When a (001)-oriented surface of Cu3NiPt2 in No. 141 (film thickness 5.5 Å) is calculated with DFT-PBEsol, the surface energy γ is 2.0 J/m2.

We ran DFT (LDA) on a (001)-oriented surface of beta-FeB (film thickness 7.9 Å) (remark: doubtful: it includes the strain energy of another functional's geometry) and found that its surface energy γ is 3.9 J/m2.